Simulation summary

compound & functional & remark & ideal work of separation [J m⁻²] \\
\hline
KCuO2(110) (Cmcm) covered by CoSn(10-10) (P6/mmm) & r2SCAN+rVV10 & this method failed a lab check: work of separation & 0.60 \\